r2SCAN predicts that Ga3Al4 (Immm) has a permittivity at 633 nm (ε1) of -64 and a permittivity at 633 nm (ε2) of 23. r2SCAN gives Pd3RhTe6 (R3) a permittivity at 633 nm (ε1) of -2.0 and a permittivity at 633 nm (ε2) of 20. r2SCAN gives PdGaSn3 (C2/m) a permittivity at 633 nm (ε1) of -18 and a permittivity at 633 nm (ε2) of 34. r2SCAN predicts that SrNiIr2Ga4 (R-3m) has a permittivity at 633 nm (ε1) of -7.2 and a permittivity at 633 nm (ε2) of 19. r²SCAN+rVV10 predicts that VS2 (P63mc) has a permittivity at 633 nm (ε1) of 6.3 and a permittivity at 633 nm (ε2) of 16. r2SCAN predicts that Ca2TiPt4Si3 (P-4m2) has a permittivity at 633 nm (ε1) of 1.9 and a permittivity at 633 nm (ε2) of 17. r2SCAN predicts that LaPdPtAl (P-6m2) has a permittivity at 633 nm (ε1) of -3.6 and a permittivity at 633 nm (ε2) of 9.3. r2SCAN gives RuRhPt2 (P4mm) a permittivity at 633 nm (ε1) of -30 and a permittivity at 633 nm (ε2) of 30. r2SCAN predicts that BaNi2Sn2 (C2/m) has a permittivity at 633 nm (ε1) of -2.9 and a permittivity at 633 nm (ε2) of 12. r2SCAN gives Zr3Rh2CuAl3 (P-62m) a permittivity at 633 nm (ε1) of 2.0 and a permittivity at 633 nm (ε2) of 26. r2SCAN gives Sc2HfZrN4 (P2/m) a permittivity at 633 nm (ε1) of -5.0 and a permittivity at 633 nm (ε2) of 0.96. r2SCAN predicts that Fe2CoZnN (P4/mmm) has a permittivity at 633 nm (ε1) of 4.6 and a permittivity at 633 nm (ε2) of 17. r2SCAN predicts that Sc6Ni16Ga7 (Fm-3m) has a permittivity at 633 nm (ε1) of -7.0 and a permittivity at 633 nm (ε2) of 17. r2SCAN predicts that Ca4AuInPb2 (R-3m) has a permittivity at 633 nm (ε1) of -13 and a permittivity at 633 nm (ε2) of 10. r2SCAN gives LaRhCu4 (Cmmm) a permittivity at 633 nm (ε1) of -7.6 and a permittivity at 633 nm (ε2) of 28. r2SCAN gives Ag5In3 (Cmmm) a permittivity at 633 nm (ε1) of -22 and a permittivity at 633 nm (ε2) of 14. r2SCAN predicts that Ba2Pd4PtSb3 (P-4m2) has a permittivity at 633 nm (ε1) of -1.3 and a permittivity at 633 nm (ε2) of 12. r2SCAN predicts that LaRhCuSi2 (I-4m2) has a permittivity at 633 nm (ε1) of 0.00 and a permittivity at 633 nm (ε2) of 9.1. r2SCAN gives SrYAu2Ga2 (P-3m1) a permittivity at 633 nm (ε1) of -5.7 and a permittivity at 633 nm (ε2) of 17. r2SCAN gives SrCu9Si4 (I4/mcm) a permittivity at 633 nm (ε1) of 3.4 and a permittivity at 633 nm (ε2) of 27. r2SCAN gives Ca2RhZn3 (P6_3/mmc) a permittivity at 633 nm (ε1) of -6.6 and a permittivity at 633 nm (ε2) of 15. r2SCAN gives Sc2Zn16Ge (R3m) a permittivity at 633 nm (ε1) of 1.2 and a permittivity at 633 nm (ε2) of 31. r2SCAN gives SrPdZnGa2 (I-4m2) a permittivity at 633 nm (ε1) of -7.6 and a permittivity at 633 nm (ε2) of 15. r2SCAN predicts that Zn2GaAl3 (P6_3/mmc) has a permittivity at 633 nm (ε1) of -61 and a permittivity at 633 nm (ε2) of 30.